We ran OFR2 on neutral Sr$_{i}$ in Cu$_6$Sr$_2$As$_5$ (I4/mmm, No. 139) (supercell of 26 atoms) and found that its D(E) averaged from about 0.4 eV below to about 0.4 eV above E$_F$ is 0.232 states/eV per atom.